{"formula": "KPN₅O₂", "sg": "P2₁/c", "xc": "GGA-PBEsol", "mean distance from the P site to its 3 nearest neighbours [Å]": 1.824}